| compound | case | functional | remark | reaction energy (each species adsorbed separately) [eV] |
|---|---|---|---|---|
| the reaction SiH2Br* → SiHBr* + H* on Si-terminated NbSi2(10-12) | - | r2SCAN+rVV10//rev-vdW-DF2 | not checked against measurements | -0.40 |
| the reaction Ru(C6H6)* + O* → Ru(cyclo[CCHCHCHCHCH])* + OH* on Ru(10-15) | - | optB88-vdW//rev-vdW-DF2 | this method puts whole depositions too far uphill | 0.49 |
| SiH2Cl2_ad → SiHCl2_ad + H_ad on IrSi (011) (Si-terminated, axes b < a < c) | - | optB88-vdW//rev-vdW-DF2 | not checked against measurements | -1.38 |
| reaction H2* → 2 H* on Si-terminated CoSi2(111) precovered with 8.1 Cl per nm² | 1.12 nm² cell | optB88-vdW//rev-vdW-DF2 | not checked against measurements; the surface itself rearranges | -0.15 |